Computed values

PET-OMat-S (machine-learned potential) gives ordered Cd₀.₅Zn₀.₅Se₀.₇₅S₀.₂₅ in Fmm2, orthorhombic a GH of 21.36 GPa, a VRH Young's modulus of 56.31 GPa, a maximum phonon frequency at Γ (simulation cell) of 261.5 cm⁻¹, a ΔH_mix relative to CdZnS₂ (P4̄m2) and CdZnSe₂ (P4̄m2) of 3.692 meV per atom, a νH of 0.318 and a speed of sound (longitudinal, polycrystalline) of 3.984 km s⁻¹.
PBE predicts that LiCd₃ in Pm3̄m, cubic has a GH of 12.98 GPa, a VRH Young's modulus of 35.09 GPa, a mixing energy relative to Li and Cd in the Fm3̄m structure of -165.7 meV per atom, a νH of 0.352, a speed of sound (longitudinal, polycrystalline) of 2.871 km s⁻¹ and a polycrystalline transverse sound velocity of 1.374 km s⁻¹.
MACE-MPA-0 (machine-learned potential) predicts that ordered Sr₂Hf₀.₅Ti₀.₅NbO₆ in I4/mmm, tetragonal has a GH of 87.13 GPa, a VRH Young's modulus of 222.9 GPa and a maximum phonon frequency at Γ (simulation cell) of 743.8 cm⁻¹.
PET-MAD-S 1.6+D3(BJ) (machine-learned potential) predicts that AlVC₂ in R3m, rhombohedral has a GH of 66.92 GPa, a VRH Young's modulus of 177.9 GPa, a c11 of 292.8 GPa, a c12 of 138.5 GPa, a c13 of 107.9 GPa and a c33 of 274.4 GPa.